Calculated properties

## Mg2Ga6N (Fm-3m)
PET-MAD-S 1.6 (machine-learned potential) results
atomic volume: 17.5 Å^3/atom

## Ga6TeSe2S3 (P3m1)
r2SCAN+D4 results
atomic volume: 24.0 Å^3/atom

## tetragonal CaHgZnSi2 (I-4m2, tetragonal)
mBEEF results
atomic volume: 19.8 Å^3/atom

## trigonal InGa7Te2Se6 (P3m1, trigonal), +1.6% biaxial strain in the (0001) plane
r2SCAN+D3(BJ) results
atomic volume: 27.1 Å^3/atom

## CsInSnF6 (P312)
r²SCAN results
atomic volume: 22.9 Å^3/atom

## MgTa2Pt4Zn (R-3m)
PET-OMat-S (machine-learned potential) results
atomic volume: 16.4 Å^3/atom

## trigonal NaLiSc2S4 (P3m1, trigonal)
GGA-PBEsol results
atomic volume: 18.7 Å^3/atom

## PbSnMgTe3 (C2/m), C2 order with 57% unlike pairs
GGA-PBEsol results
atomic volume: 30.2 Å^3/atom

## tetragonal Al5PAs2Sb2 (I-4m2, tetragonal)
GGA-PBEsol results
atomic volume: 24.8 Å^3/atom

## trigonal IrNi3Cu2 (P-3m1, trigonal)
HSEsol results
remark: doubtful
atomic volume: 11.8 Å^3/atom

## BaSb3 (P21/c)
PET-MAD-S 1.6 (machine-learned potential) results
atomic volume: 36.9 Å^3/atom

## tetragonal Hf9Co11 (I4/m, tetragonal)
MACE-MPA-0 (machine-learned potential) results
atomic volume: 15.0 Å^3/atom